Computed values

formula & symmetry & functional & volume [Å³/atom] \\
\hline
Sr5GeSb2 & Pnma & r2SCAN+rVV10 & 36 \\
GeSbBr$_{8}$ & No. 2 & r2SCAN+rVV10 & 34 \\
Cr$_{3}$O$_{4}$ & No. 141 & r2SCAN+U & 10 \\
Ti$_{4}$O$_{3}$N$_{2}$ & No. 5 & r2SCAN meta-GGA & 10 \\